DFT results

## orthorhombic Sb2Se3 [Pnma], Ar interstitial
r²SCAN+rVV10 results
remark: this charge state isn't settled
argon Bader net charge at a total defect charge of -2: -0.08 e